- monoclinic HfO2(001) hydroxylated to 7.6 bridging OH/nm², reaction O-H* + SiH3(NiPr2) → O-SiH3* + HNiPr2 (first ligand exchange), cell area 1.06 nm²: HSE06-D3(BJ)//r2SCAN+rVV10 (remark: r2SCAN+rVV10 missed its lab check on barriers; other bonds change too) forward barrier relative to an intermediate 0.25 eV, barrier height measured from the separated reactants -1.14 eV, back-reaction barrier from the surface-bound products 0.64 eV, overall barrier height including desorption, max(E_j − E_i) over all states i and later states j 0.86 eV
- hydrogen-passivated Si0.5Ge0.5(100)-2×1 surface with a single H bonded to every dimer atom, etch step (*Ge)2(*SiH)Ge• + SF4(g) → (*Ge)2(*SiH)GeF + SF3(g) (the dangling bond taking F from SF4), cell area 1.22 nm²: r2SCAN+rVV10 (remark: this method missed its lab check on barriers; one random arrangement of the alloy; semilocal DFT tends to lower or remove radicals' barriers) intrinsic activation barrier (referenced to the adsorbed reactants) 0.48 eV, energy of the transition state with respect to the infinitely separated reactants -0.04 eV, energy barrier for the back reaction from the adsorbed product complex 1.13 eV, maximum energy increase from any state to any later state along the reaction path, counting desorption 0.48 eV
- amorphous SiO2 with 4.1 OH/nm², reaction O-H* + O-TiI3* → (O)2TiI2* + HI (later ligand exchange; following O-H* + TiI4 → O-TiI3* + HI; the grafted Ti is bonded to one O and one OH of the surface), 1.45 nm² supercell: r2SCAN+rVV10 (remark: this method missed its lab check on barriers; one patch of a glass that a learned potential made) E_a 0.48 eV, reverse barrier height with respect to the products in their adsorbed state 0.30 eV
- hydrogen-terminated germanium (111) with one Ge-H bond per top-layer atom, etch step (*Ge)GeCl3 → *GeCl + GeCl2(g) (GeCl2 leaving; once the site has reacted with 2 HCl), cell area 1.25 nm²: r2SCAN+rVV10 (remark: this method missed its lab check on barriers) E_a 0.96 eV, maximum energy increase from any state to any later state along the reaction path, counting desorption 0.97 eV
- β-Si3N4(0001) with respective NH2 and NH surface densities of 6.0 and 6.0 nm⁻², reaction N-Zr(C5H5)(NH2)2* + NH3 → N-Zr(NH2)3* + CpH (co-reactant's ligand exchange; following N-H* + ZrCp(NMe2)3 → N-Zr(C5H5)(NMe2)2* + HNMe2 and then N-Zr(C5H5)(NMe2)2* + NH3 → N-Zr(C5H5)(NH2)(NMe2)* + HNMe2 and then N-Zr(C5H5)(NH2)(NMe2)* + NH3 → N-Zr(C5H5)(NH2)2* + HNMe2; the grafted Zr is bonded to one NH of the surface), cell area 1.50 nm²: r2SCAN+rVV10 (remark: this method missed its lab check on barriers; a higher saddle may lie on the way) transition-state energy above the adsorbed reactants 2.08 eV, barrier height measured from the separated reactants 1.32 eV, back-reaction barrier from the surface-bound products 0.42 eV
- dimerized silicon (100)-(2×1) with one Si–H bond per dimer atom, reaction Si-H* + Si3H8 → Si-SiH2(SiH3)* + SiH4 (ligand exchange on a hydrogen-ended surface), cell area 1.18 nm²: HSE06-D3(BJ)//r2SCAN+rVV10 (remark: not checked against measurements) transition-state energy above the adsorbed reactants 2.24 eV, barrier height measured from the separated reactants 1.57 eV, back-reaction barrier from the surface-bound products 2.36 eV, overall barrier height including desorption, max(E_j − E_i) over all states i and later states j 2.24 eV
- otherwise clean GaN(10-10), reaction GaCl2* + H* → GaCl* + HCl(g) (elimination from an adsorbed fragment; the group's Cl leaves with the other site's H) at two bonded surface atoms (Ga-H and N-GaCl2), 1.32 nm² cell: r2SCAN+rVV10 (remark: not checked against measurements; the products lie above the transition state; the saddle covers only part of the step; the surface rearranged as it relaxed) E_a 0.67 eV, energetic span δE, max(E_j − E_i) with state j after state i, desorption included 2.03 eV
- InN(0001) with co-adsorbed H on surrounding sites, reaction H2O(g) + Cl* → OH* + HCl(g) (exchange with a surface group; the molecule's H atom bonds to the surface group's Cl atom, and the rest of the molecule stays on the surface) at a surface In atom, 0.75 ML H coverage, H on an adjacent In, 1.30 nm² surface cell: HSE06-D3(BJ)//r2SCAN+rVV10 (remark: not checked against measurements; no saddle was found) transition-state energy relative to the adsorbed state 2.18 eV
- ZrO2 in the amorphous state, reaction Zr-O + HBr → Zr-Br + H-O of one molecule with one Zr-O bond, at the bond with the lowest TS energy found: r2SCAN on r2SCAN+rVV10 geometries (remark: barely checked against measurements; a learned potential made the glass; probably about 0.2 eV too low, to judge by coupled cluster on molecules; the search is unsure in glasses with a metal; the molecule may have easier ways to react) activation energy relative to the molecule's lowest-energy state next to the bond 0.05 eV
- zinc-blende ZnS(110) surface at a H2S coverage of one per top Zn, with one third of the H2S present as SH + H, reaction S-H* + SiH3(NiPr2) → S-SiH3* + HNiPr2 (first ligand exchange), 1.22 nm² supercell: ωB97M-V//r2SCAN+rVV10 (remark: r2SCAN+rVV10 missed its lab check on barriers; a barrierless path may exist; a lower path may exist; the reference surface relaxed to a lower form) transition-state energy relative to the adsorbed state 0.53 eV, E_TS − E(separated reactants) -0.02 eV, reverse barrier height with respect to the products in their adsorbed state 0.75 eV
- hydroxylated anatase TiO2(001), OH_t density = 4.7 nm⁻² (t = terminal), reaction O-Ti(OiPr)3* → O-Ti(OH)(OiPr)2* + MeCH=CH2 (alkene elimination; following O-H* + Ti(OiPr)4 → O-Ti(OiPr)3* + iPrOH; the grafted Ti is bonded to one O and one OH of the surface), 1.28 nm² supercell: rev-vdW-DF2//r2SCAN+rVV10 (remark: not checked against measurements; the forward barrier counts from a state in which a bond has already changed) energy barrier measured from an intermediate 1.75 eV, reverse barrier height with respect to the products in their adsorbed state 0.89 eV
- adsorbate-free m-WO3(001), etch step CH2F2(g) → CH2F (on 1 O) + F (on 1 W) (CH2F2 breaking its C-F bond), 1.08 nm² supercell: HSE06-D3(BJ)//r2SCAN+rVV10 (remark: not checked against measurements) ΔE‡ relative to the adsorbed state 1.83 eV, E_TS − E_separated reactants 1.35 eV, reverse reaction barrier 1.54 eV, overall barrier (largest rise from any state to a later one) 1.83 eV